Calculated properties

We ran r²SCAN+U on orthorhombic MnLiSiO₄ [Cmcm, no. 63] and found that its heat of formation is -2.56 eV per atom.
We ran r²SCAN on BeB2N2 [P63/mmc] and found that its heat of formation is -0.55 eV per atom.